Compound; Space group; System; Theory; Result; experimental value
orthorhombic BaAl₂O₄ (barium aluminum oxide); #62; -; HSE06; computed band gap 4.41 eV; BaAl2O4 (P63): band gap 5.8 eV (approximate)
MgFeGaO4; P4122; -; r2SCAN; "largest site-resolved magnetic moment 3.92 Bohr magnetons; magnetisation μ0M 0.00 T; energy advantage of parallel spin alignment over the best alternative arrangement -15 meV per magnetic atom"; -
AgZn2InS4; I-4; neutral S vacancy, S-rich; r²SCAN+rVV10; formation enthalpy 2.58 eV; -
Hf2V3Co; P63/mmc; -; r2SCAN; ΔHf -0.14 eV/atom; -
tetragonal Ta₂WB₂ (tantalum tungsten boride); #127; (301) slab; r2SCAN; surface energy σ 3.75 J/m²; -
monoclinic ZnZr₆N₃ (zinc zirconium nitride); #11; (301̄) slab; r2SCAN; vacuum work function 3.87 eV; -
rhombohedral InCdAsS; #160; (112̄0) slab; r²SCAN+rVV10; "electron affinity (semilocal DFT) 4.76 eV; semilocal ionization energy 5.29 eV"; -
orthorhombic CaB₂C₆; #38; -; r2SCAN; "crystal density 2.16 g/cc; signed distance to the hull of all other phases (positive above) 49 meV/atom; E_coh 6.88 eV/atom"; -
Ba3Pt4As4; Immm; -; r2SCAN; "rigidity modulus 37 GPa; Young's modulus of elasticity 96 GPa"; -
Sr3Al3NbSi2O14; P321; -; HSE06; mean atomic volume 12.8 Å³ per atom; -
monoclinic InSi₃Bi; #11; -; r²SCAN+rVV10; "crystal density 6.22 g/cc; signed distance to the hull of all other phases (positive above) 415 meV/atom; E_coh 3.53 eV/atom; electronic density of states at the Fermi level N(EF) 0.44 per eV per atom"; -
Hf8Ge(CN2)3N10; P-3m1; -; r²SCANh; magnetization M 0.00 μ_B/atom; -
beta-ZnPd; #123; (112) slab; r2SCAN; surface energy σ 1.56 J/m²; -
hexagonal HfCr₄₇C₄₈ (hafnium chromium carbide); #189; -; r2SCAN; "crystal density 6.68 g/cc; signed distance to the hull of all other phases (positive above) 126 meV/atom; E_coh 5.48 eV/atom; electronic density of states at the Fermi level N(EF) 0.32 per eV per atom"; -
trigonal SnTe₅ (tin telluride); #164; (101̄1) slab; r²SCAN+rVV10; vacuum work function 4.90 eV; -
Ca3Y2Si3O12; Pnma; ion: Cu, by: interstitial, directions: 1; a search for hops corrected in HSE06 (with a learned potential, which alone relaxed some or all structures); lowest barrier to long-range interstitial Cu migration with the HSE06 hybrid functional 0.806 eV; -